1. Al5P3AsSb (R3m, rhombohedral), (11-20)-oriented surface, 6.0 Å film: HSE E_surf 0.8 J/m^2
2. PtAg3 (C2/m), (010) surface, 8.5 Å film: r²SCAN E_surf 1.3 J/m^2
3. IrTiSc (P-62m, hexagonal), (10-10)-oriented surface, 3.8 Å film: HSE (remark: doubtful: it includes the strain energy of another functional's geometry) E_surf 2.0 J/m^2
4. LaPd6Te2 (I4mm), (100) surface, 8.2 Å film: r²SCAN+SOC (remark: doubtful: it includes the strain energy of another functional's geometry) E_surf 0.9 J/m^2